According to B1WC, Ba2GeP2 (P2_1/c) has a calculated widest gap near the Fermi level of 1.157 eV and a calculated gap between filled and empty levels of 1.157 eV.

At the PET-OMAD-S (machine-learned potential) level, Sn2SbSe4 (Fdd2) shows a bulk modulus of 45 GPa.

At the DFT-r2SCAN level, the (010) PdAu2Sn4 surface (C2/m) (film thickness 8.3 Å) shows a work function of 4.43 eV.

At the SevenNet-l3i5 (machine-learned potential) level, the (100) surface of GaSb (I-4m2) (5.5 Å film) shows a surface energy of 0.15 J/m2.